Crystal  Space group  Case  Functional  Result
K3Nb8O21  P63/mcm  -  r2SCAN  incompressibility 118 GPa
BiO3Y  R3c  -  HSE06 with spin-orbit coupling  E_g^dir − E_g (HSE06+SOC) 0.15 eV; valley splitting energy at the top of the valence band with the HSE06 hybrid functional 13 meV; Rashba contribution to the spin texture at the conduction band edge (HSE06) 66 %
CaO4Y2  Fd-3m  -  PBE0  total (electronic + ionic) dielectric constant 12.3
TiSn2O6  P42/mnm  -  r2SCAN  r2SCAN phonon thermal conductivity in the a direction at 300 K from Boltzmann transport theory 17.65 W m⁻¹ K⁻¹; lattice contribution to the thermal conductivity along b at 300 K (Boltzmann transport, r2SCAN meta-GGA) 17.65 W m⁻¹ K⁻¹; r2SCAN BTE lattice thermal conductivity along c at 300 K 21.08 W m⁻¹ K⁻¹; mean free path above which phonons carry half of the heat at 300 K (Boltzmann transport, r²SCAN) 63.0 nm; direction-averaged phonon thermal conductivity of the isotopically pure crystal at 300 K from the Boltzmann transport equation with r2SCAN 19.26 W m⁻¹ K⁻¹; Γ_4ph/Γ_total of heat-carrying phonons at 300 K (r2SCAN, BTE) 3.5 %
BiSb3Te6  R3m  temperature: 600, bands: hse06, carriers: electrons, doping: 19  AMSET without the carriers' screening of phonons (r2SCAN's bands fitted to HSE06's, with spin-orbit coupling)  AMSET thermopower at n = 10¹⁹ cm⁻³ and T = 600 K -33 μV/K; AMSET-calculated power factor (PF) at 600 K, maximised over electron concentration 20.8 μW/(cm K²); maximum n-type power factor along the best axis at 600 K (AMSET) 29.5 μW/(cm K²); ratio of the maximum n-type power factor along the best axis to the worst-axis power factor at the same carrier concentration (AMSET, 600 K) 8.7; peak n-type ZT at 600 K with an assumed lattice thermal conductivity 0.42
CdGe2O5  P-1  -  r2SCAN+rVV10  density ρ 6.32 g/cm3; E_compound − E_competing phases 9 meV per atom; atomisation energy per atom 4.73 eV per atom
Al3BN4  Cm  -  r2SCAN with the gap of HSE06, with independent particles  365 nm k value of the film 0.00; index of refraction of the film at 365 nm 2.15
K2S2TeTi  Cmcm  (201)-oriented surface  r2SCAN+rVV10  surface energy γ 0.34 J m-2
wolframite-type O4ScTa  P2/c  -  G₀W₀@r2SCAN  theoretical minimum direct G0W0 band gap without excitonic effects 6.35 eV
Ga3LaPt  I-4m2  -  r2SCAN  ratio of the second-largest to the largest principal plasma energy 0.97; α_sol (flat surface) 42 %; T_vis (daylight, 10 nm thick film) 22 %; localised surface plasmon Q factor (−ε_1/ε_2) for 300 nm light 0.03; R(300 nm) 45 %; reflectance difference between polarizations at 300 nm 2 points
BaN2Th  P63/mmc  -  PBEsol  magnetic moment per atom 0.00 μB/atom
NbVO5  Pnma  -  HSE06  theoretical minimum direct band gap 3.31 eV